DFT results

crystal, case, theory, remark, result
CH3C(O)2CHC(CH2)O* → CH3C(O)2CHC(CH)O* + H* on Ir(100), -, optB88-vdW//rev-vdW-DF2, not checked against measurements, "reaction energy E_rxn, non-interacting separate adsorbates 0.07 eV"
Ti(0001) with 3.4 I/nm² on the terrace, "etch step *TiI + *I → TiI2(g) (the Ti is an adatom, and takes I from the terrace), simulation cell with a 1.19 nm² cross-section parallel to the surface", RPBE//r²SCAN+rVV10, not checked against measurements; its electronic state is in doubt; r2SCAN+rVV10's magnetism here may be an artefact; the product is barely a minimum, "energy change of the surface reaction up to the adsorbed products, without desorption -0.10 eV"
Nb(110) with 0.8 Br per nm² on its terrace, "etch step *NbBr2 + *Br → NbBr3(g) (the Nb is an adatom, and takes Br from the terrace), 1.23 nm² cell", r²SCAN+rVV10, not checked against measurements, "energy change of the surface reaction up to the adsorbed products, without desorption 0.41 eV"
SiH3Cl* → SiH2Cl* + H* on Ni/Si-terminated NiSi(111) with 1.9 (EtCp) per nm² already adsorbed, 1.54 nm² of surface per periodic cell, r²SCAN+rVV10//rev-vdW-DF2, not checked against measurements; an adsorbed state may be short-lived, "reaction energy E_rxn, non-interacting separate adsorbates -1.15 eV"